We ran DFT-r2SCAN on cubic Hf1 In1 Rh1 Ru1 (F-43m) and found that its lattice constant a is 6.417 Å.

We ran LAK on monoclinic Bi1 S1 Sc3 Se4 Te1 (Cm) (remark: doubtful: it includes the strain energy of another functional's geometry) and found that its energy of formation is -1.34 eV/atom.